DFT results

Task: estimate the r2SCAN result for BaAlRhO$_4$ [R$\bar{3}$m].
Answer: net magnetization 0.00 μB/atom

Task: estimate the r2SCAN result for Be$_3$SiB$_2$ [I$\bar{4}$2d].
Answer: E$_f$ -0.06 eV atom⁻¹

Q: What does spin-polarised G0W0@HSE06 (with r²SCAN+U's spin-orbit coupling added) give for Zn$_2$GaMoO$_5$ [R3m] (start: HSE06)?
A: The E$_g$ (HSE06+G0W0+SOC) is 2.15 eV, the CBM spin splitting (G0W0+SOC, HSE06 starting point) is 0.00 eV and the offset of the lowest unoccupied d level above the conduction band edge from HSE06-based G₀W₀ including spin-orbit coupling is 1.97 eV.

Q: What does HSE06+D3 give for MgZn$_4$Te$_5$ [R3m]?
A: The average volume per atom is 28.4 Å³/atom.

Task: estimate the r2SCAN result for BaMg$_2$In$_2$N$_4$ [P4/m].
Answer: average volume per atom 15.3 Å³/atom

Task: estimate the r2SCAN result for K$_4$CdAsP [R3m].
Answer: mass per unit volume 2.39 g/cm³, formation energy ΔE$_{cp}$ relative to the most competing phases 1 meV per atom and cohesion energy 2.05 eV atom⁻¹

Q: What does r2SCAN give for FeAuSi$_2$ [P4/mmm]?
A: The net magnetization is 0.00 μB/atom.

Q: What does r2SCAN give for U$_2$CoIr$_3$ [P6$_3$/mmc]?
A: The highest magnetic moment on any atom is 1.95 μ_B, the spontaneous magnetization is 0.22 T, the Fermi-level spin polarization magnitude is 53 % and the ferromagnetic stabilization energy relative to the lowest competing magnetic order is -21 meV per magnetic atom.